DFT results

Task: estimate the ωB97X-D3(BJ) result for the product-side complex on the gas-phase ligand-exchange pathway from Zr(CH$_3$)$_2$F$_2$ + Al(CH$_3$)$_3$ to Zr(CH$_3$)$_3$F + Al(CH$_3$)$_2$F (singlet).
Answer: aluminum–fluorine distance for the bond that the reaction forms 1.81 Å and Al–F Mayer BO (bond made in the reaction) 0.59

Task: estimate the ωB97X-D3(BJ) result for AlF$_3$ + GeH$_3$ → AlF$_2$ + GeH$_3$F (abstraction, gas phase).
Answer: r(Al–F) of the reacting bond in the first reactant 1.64 Å, Mayer bond order in reactant 1 of the Al–F bond involved in the reaction 1.15 and net charge on the Al atom in reactant 1 by Hirshfeld partitioning 0.86 e

Task: estimate the ωB97X-D3(BJ) result for the vapor-phase conversion of Pt(CH$_3$)$_2$F$_4$ and Al(CH$_3$)$_3$ into Pt(CH$_3$)$_3$F$_3$ and Al(CH$_3$)$_2$F by exchange of ligands.
Answer: length of the newly formed Al–F bond in the second product 1.67 Å, Mayer bond order of the new Al-F bond in the second product 1.06 and Al Hirshfeld charge (product 2) 0.65 e

Q: What does ωB97X-V give for the saddle point for the gas-phase W(CH$_3$)F$_5$ + Al(CH$_3$)$_3$ → W(CH$_3$)$_2$F$_4$ + Al(CH$_3$)$_2$F ligand-exchange reaction (singlet path, step 2 of 2)?
A: The aluminum–fluorine distance for the bond that the reaction forms is 1.69 Å and the Al–F Mayer BO (bond made in the reaction) is 0.89.